According to HSE06 on r2SCAN geometries, a Ga atom (neighbours O at 1.83, 1.87, 1.89 and 1.91 Å; nearest metal In at 2.79 Å; 3.52 Å from the defect) at interstitial H (charge +1; as a hydroxyl; nearest metals In at 2.7 Å, Zn at 2.8 Å, In at 2.8 Å, In at 3.1 Å and In at 3.1 Å) in amorphous InGaZnO4 generated with a cooling rate of 270 K/ps (remark: such values missed their lab check; a learned potential made the glass; includes a lasting rearrangement of the glass) has a NQCC C_Q for Ga-71 of 18.6 MHz and an asymmetry parameter η of the electric field gradient tensor of 0.43.